Computed values

At the hybrid DFT (HSE06) level, an As atom (bonded to 2 Ga at 2.52 to 2.57 Å and 1 As at 2.53 Å; 0.0 Å from the defect's centre; 0.7 Å into the GaAs from the interface) at an As dangling bond (backed by two Ga and one As) (charge -1; 0.7 Å into the GaAs from the interface) in a stack of Al2O3 film on the As-terminated GaAs(001) substrate (remark: one small model of the interface) shows an IAO partial charge on As in the ground state of -0.09 e.